Calculated properties

Task: estimate the r²SCAN+U+rVV10 result for Co2B6O9F3(NO3) (P1).
Answer: calculated VBM–CBM gap 3.20 eV

Q: What does HSE06 give for vanadium(II) selenide (P6_3/mmc)?
A: The calculated VBM–CBM gap is 2.65 eV.

Task: estimate the rev-vdW-DF2 result for MgTiS2Cl2 (P-3m1).
Answer: calculated VBM–CBM gap 0.30 eV

Q: What does HSE06 give for Rb4CuPdS4 (C2/m)?
A: The calculated VBM–CBM gap is 1.03 eV.

Task: estimate the r²SCAN+U result for La4MgMo2O12 (P-1).
Answer: calculated VBM–CBM gap 1.52 eV

Q: What does HSE06 give for rock salt silver monobromide (Fm-3m)?
A: The calculated VBM–CBM gap is 2.02 eV.
As measured, AgBr (Fm-3m) has a band gap of 2.7 eV (indirect).

Q: What does r2SCAN give for FeB3 (C2/m)?
A: The calculated VBM–CBM gap is 0.00 eV.

Task: estimate the r²SCAN+rVV10 result for Y2ZrN2S2 (Pnma).
Answer: calculated VBM–CBM gap 2.39 eV

Q: What does r2SCAN give for W4Fe2Ge (P4/nmm)?
A: The calculated VBM–CBM gap is 0.00 eV.

Q: What does r²SCAN+rVV10 give for Sc2Sn2O5 (P2_1/c)?
A: The calculated VBM–CBM gap is 2.45 eV.

Q: What does r2SCAN give for Th2GaSi3 (Imm2)?
A: The calculated VBM–CBM gap is 0.00 eV.

Q: What does r²SCAN+U give for CoWO3(BO3) (P-3)?
A: The calculated VBM–CBM gap is 2.26 eV.

Q: What does r2SCAN give for lithium rhenate(VII) (C222_1)?
A: The calculated VBM–CBM gap is 4.90 eV.

Task: estimate the HSE06 result for In2GeSe4 (C2/m).
Answer: calculated VBM–CBM gap 0.55 eV

Q: What does r2SCAN give for Zn3Ti2N4 (P2_1/c)?
A: The calculated VBM–CBM gap is 0.00 eV.

Task: estimate the r²SCAN+rVV10 result for FeRu2S6 (P2_1/c) (without spin polarization).
Answer: calculated VBM–CBM gap 0.80 eV

Q: What does HSE06 give for dicopper chloride trihydroxide (P2_1/m)?
A: The calculated VBM–CBM gap is 3.54 eV.

Q: What does r²SCAN+rVV10 give for bismuth arsenide (R-3m)?
A: The calculated VBM–CBM gap is 0.00 eV.

Q: What does r²SCAN+rVV10 give for AlCrO4F (Pnna)?
A: The calculated VBM–CBM gap is 2.82 eV.

Q: What does r2SCAN give for Th2C2Sb (C2/c)?
A: The calculated VBM–CBM gap is 0.00 eV.

Q: What does r2SCAN give for Ca2FeRh4B4 (Fmmm)?
A: The calculated VBM–CBM gap is 0.00 eV.

Q: What does HSE06 give for SrLaFe3O7 (P21)?
A: The calculated VBM–CBM gap is 4.25 eV.

Q: What does r2SCAN give for ScIrH3 (P4/mbm)?
A: The calculated VBM–CBM gap is 0.00 eV.

Task: estimate the HSE06 with spin-orbit coupling result for GeSe2S (Cc).
Answer: calculated VBM–CBM gap 2.25 eV

Task: estimate the r²SCAN+rVV10 result for WO3(NO)(NO3) (Cm).
Answer: calculated VBM–CBM gap 2.22 eV

Q: What does HSE06 give for Y11Sb5O28 (Pm)?
A: The calculated VBM–CBM gap is 3.71 eV.

Task: estimate the an optimally tuned hybrid result for silicon(IV) oxide (C2/m).
Answer: calculated VBM–CBM gap 9.72 eV
In experiments on SiO2 (amorphous, fused silica), the band gap is 9.0 eV (298 K).

Task: estimate the an optimally tuned hybrid with spin-orbit coupling result for caesium antimony iodide (P-3m1).
Answer: calculated VBM–CBM gap 2.28 eV
In experiments on it, the band gap is 2.05 eV (layered perovskite).

Task: estimate the r²SCAN+rVV10 result for PtHfTeSe6 (P2/m).
Answer: calculated VBM–CBM gap 0.22 eV

Q: What does HSE06 give for BaZr2F10 (C2/c)?
A: The calculated VBM–CBM gap is 8.30 eV.

Task: estimate the r²SCAN+rVV10 result for BaTeO2(SO4) (P2_1/c).
Answer: calculated VBM–CBM gap 3.82 eV

Q: What does r²SCAN+rVV10 give for Mn3In2Al4Te7Se5 (Pmm2)?
A: The calculated VBM–CBM gap is 0.37 eV.